Crystal & Symmetry & System & Functional & Total platinum spin population [electrons] & Total sulfur spin population [electrons] & Total silicon spin population [electrons] \\
\hline
diamond cubic silicon & Fd$\bar{3}$m, no. 227 & Pt–S complex (Pt$_{Si}$–S$_{Si}$), spin-1/2 center with charge +1 and roughly C1 symmetry & r2SCAN on HSE06 geometries & 0.23 & 0.02 & 0.76 \\